Within HSE06+SOC, the (11-20) facet of potassium praseodymium telluride (KPrTe2) (space group R-3m) (4.6-Å-thick slab) is found to have a magnetic moment of 0.48 μB/atom.
The (001) facet of iron aluminum silicide (Fe6AlSi5) (space group Immm) (5.8-Å-thick slab) was studied in MS-PBEl (remark: doubtful), where its work function equals 4.64 eV.
Within r²SCAN, a neutral aluminum-on-zinc antisite defect (site 1 of 2) in Zr4Zn3Al intermetallic (space group P4/mmm) (32-site supercell, all Δμ = 0 relative to the elemental phases) is found to have a formation energy of -0.34 eV.
A neutral vacancy on the strontium sublattice in SrAg2GaSn intermetallic (space group Imm2) (25 atoms/cell) was studied in GGA-PBEsol, where its density of states within about 0.4 eV of the Fermi level equals 0.422 states/eV per atom.